DFT results

α-Al2O3 (R-3c), La on Al's site next to interstitial H, charge +1, atom: O with 1 H at 0.99 Å, 3 Al at 1.93 to 2.15 Å and 1 La at 2.59 Å, 1.0 Å from the defect by r2SCAN => ground-state partial charge on oxygen from Bader analysis -1.55 e, Bader charge difference Δq of O (defective minus pristine crystal) 0.12 e
a-HfO2 (6.7 OH/nm²), surface O atom (bonded to 2 H and Hf; donating an H bond to Cl, donating an H bond to O; 1.2 Å below the adsorbate-free surface's top heavy atom) beside reacted SiMe2Cl2 (split into C2H6ClSi (on O) and Cl (on Hf)), coverage 0.84 per nm² by r2SCAN on r2SCAN+rVV10 geometries (remark: one small patch, and a learned potential made the glass; other products may be lower) => Bader effective charge of oxygen in the ground state -1.31 e, QTAIM charge of O in the presence of the core hole, including the hole's charge -0.80 e
hydroxylated α-cristobalite SiO2(101) (single silanols, 4.9 OH/nm²), O atom (in Cl3HMoO2; bonded to O and Mo) of the adsorbed product of the step O-MoCl4* + H2O2 → O-MoCl3(OOH)* + HCl (earlier: MoCl5 binds at O-H and loses Cl as HCl), coverage 0.61 per nm² by r2SCAN on r2SCAN+rVV10 geometries (remark: the product may have lower forms; less sure, as electrons probably drifted into a level that the hole pulls down) => QTAIM charge of O in the presence of the core hole, including the hole's charge -0.24 e, Bader electrons gained by the adsorbate upon core-hole creation (overestimates the charge transfer) 0.24